First-principles data

Si segregant at the Σ11 (113)[1-10] STGB in fcc Ir, on the Ir site under the strongest compression, 1 solute/0.86 nm² by r²SCAN (remark: this method missed its lab check) => segregation energy from a substitutional site in bulk Ir (negative if bound) -0.03 eV
oxygen at the coincidence-lattice interface between the (111) face of Ir and the (001) face of TiN, area per solute 1.02 nm², supercell with 16:11 surface cells, rotation angle 4.3°, in-plane strains in TiN of 3.6% and 0.3% by GGA-PBEsol (remark: not checked against measurements; an idealized interface, with no sites tried inside the TiN) => segregation energy from a substitutional site in bulk Ir (negative if bound) (most stable site) -2.68 eV